Within HSE06, the RhIn₄(001) surface in No. 123 (6.0 Å thick) is found to have a theoretical energy band gap of 0.00 eV. Within HSEsol, V₂Al₃ in No. 213 is found to have a theoretical energy band gap of 0.00 eV.